DFT results

Task: estimate the HSE06@PBE result for CsS3Cl (R3m).
Answer: calculated lowest direct band-gap energy E_dir 3.007 eV

Q: What does evGW0@PBEsol give for RbAuS2O8 (P-1)?
A: The calculated lowest direct band-gap energy E_dir is 5.288 eV.

Q: What does HSEsol give for LaAgSeSO8 (P3m1) (+2.4% biaxial strain in the (0001) plane, other dimensions held)?
A: The calculated lowest direct band-gap energy E_dir is 4.923 eV.

Task: estimate the PBEsol result for ordered Ga0.8Al0.2Sb (Cm) (remark: doubtful: it relaxed to a cell whose proportions differ from the given one's by over 8%).
Answer: calculated lowest direct band-gap energy E_dir 0.135 eV
In the lab, Ga0.8Al0.2Sb (alloy, F-43m) shows a band gap of 0.94 eV (300 K, cast ingot, p-type 8.6e17 to 2.8e18 cm-3, optical).

Task: estimate the PBEsol result for InAlO3 (R3c) (-3% biaxial strain in the (10-10) plane).
Answer: calculated lowest direct band-gap energy E_dir 2.475 eV

Q: What does r2SCAN give for Ba3Hf2S7 (I4/mmm) (+2.4% shear strain between [110] and [001])?
A: The calculated lowest direct band-gap energy E_dir is 1.325 eV.

Task: estimate the TPSS result for CdBe2HgSe4 (I-42m).
Answer: calculated lowest direct band-gap energy E_dir 1.215 eV

Q: What does HSE06@PBE give for AuCl3 (P21/c) (+1% biaxial strain in the (001) plane)?
A: The calculated lowest direct band-gap energy E_dir is 2.579 eV.

Task: estimate the LDA result for C32H34N2O2S2 (P-1) (at 3 GPa).
Answer: calculated lowest direct band-gap energy E_dir 0.909 eV

Task: estimate the HSE06 result for Rb2CdGeSe4 (I-4) (+1.5% shear strain between [100] and [001]).
Answer: calculated lowest direct band-gap energy E_dir 2.503 eV, harmonic average of the effective mass of holes over crystal directions 0.865 m0, E_strain 0.251 meV/atom and stress in shear 0.156 GPa

Task: estimate the LAK result for In2AlP2As (P3m1) (+0.8% biaxial strain in the (0001) plane).
Answer: calculated lowest direct band-gap energy E_dir 1.511 eV

Q: What does LDA give for spinel-type lithium molybdate?
A: The calculated lowest direct band-gap energy E_dir is 4.082 eV.